Simulation summary

RbKC2O2 (Cmcm) by SevenNet-0 (machine-learned potential) (remark: doubtful: the cell and its end members may not have kept one structure) -> enthalpy of mixing ΔH_mix from the I4/mmm end members KCO and RbCO 5.079 meV atom⁻¹